Sc₃CoAl₅ [Amm2, no. 38]
functional: r²SCAN
length of lattice vector a: 4.241 Å
unit-cell edge length b: 11.82 Å
lattice constant c: 6.305 Å

ordered Sn₀.₅Ge₀.₂₅Si₀.₂₅ [Ama2, no. 40], (010) slab, H-passivated thin film, t = 12.1 Å
functional: HSE06
remark: doubtful: it includes the strain energy of another functional's geometry
surface formation energy with respect to the bulk and H₂ molecules: 0.474 J/m2

BaCuAs [P213], (001) surface, 9.9 Å film
functional: mTASK
theoretical energy band gap: 1.59 eV

LaScIn [P4/nmm, no. 129], (100) slab, 9.4-Å-thick slab
functional: GGA-PBEsol
remark: doubtful: the cells may differ in a second way, such as a distortion that only some of them made, so their differences needn't come from the stated change
surface energy σ: 1.06 J/m2

GaAl₄P₂As₃ [I4̄m2, no. 119], (100) slab, 5.9-Å-thick slab
functional: PET-MAD-S 1.6 (machine-learned potential)
surface energy σ: 0.92 J/m2

W₂TiMoTe₈ [P6̄m2, no. 187], neutral O interstitial defect (Oᵢ), simulation box of 36 atoms
functional: r²SCAN+rVV10
largest displacement magnitude among host-lattice atoms: 0.126 Å

Sc4AgZn [P4/mmm], (110) surface, 6.9 Å film
functional: GGA-PBEsol
work function: 3.26 eV

AgInSe₂ [R3m, no. 160], (112̄0) slab, 6.5-Å-thick slab
functional: GGA-PBEsol
ionisation energy: 5.31 eV

Cs2NaLiTeSe [I212121]
functional: GGA-PBEsol
average high-frequency dielectric constant: 4.495
directionally averaged long-wavelength refractive index: 2.120

InGaAl₃P₅ [P1, no. 1]
functional: optB88-vdW
theoretical maximum gap around the Fermi energy: 1.451 eV
theoretical electronic gap between occupied and empty levels: 1.451 eV

ScSb [P63/mmc], (11-20) surface, 8.2 Å film
functional: r²SCAN
mean nearest-neighbour distance: 2.849 Å
geometric slab thickness excluding atomic radii: 6.621 Å
shortest interatomic contact: 2.822 Å

Pb₄S₂SeTe [P1̄, no. 2], neutral missing Se atom (v(Se)), simulation box of 32 atoms
functional: GGA-PBEsol
theoretical maximum gap around the Fermi energy: 0.236 eV
theoretical electronic gap between occupied and empty levels: 0.236 eV